F6RuTl(11-20) surface in R-3m, slab thickness = 3.9 Å by HSE06 => calculated band gap 3.45 eV
Al5CoCu2Rh2(010) surface in Amm2, slab thickness = 6.3 Å by r²SCAN => magnetization M 0.08 μ_B/atom
RhW in P-1 by GGA-PBEsol => average volume per atom 14.4 Å³ per atom
CoRu5W2 in Amm2, Ta atom occupying a W lattice site (site 1 of 2), 1 of 8 replaced by r²SCAN => substitution energy E_sub -0.46 eV
Hf2TiS2Se4 in C2/m by HSE06+D3 => average volume per atom 23.5 Å³ per atom
AlPd5Zn4(101) surface in P4/mmm, slab thickness = 9.0 Å by r²SCAN+SOC => DOS near E_F (about ±0.2 eV) 0.406 states/eV per atom
Mo8Ta3 in C2/m by r²SCAN+rVV10 => DOS near E_F (about ±0.4 eV) 0.463 states/eV per atom
C2Hf4N3Ti(010) surface in Immm, slab thickness = 9.0 Å by HSE06 => vacuum work function 2.64 eV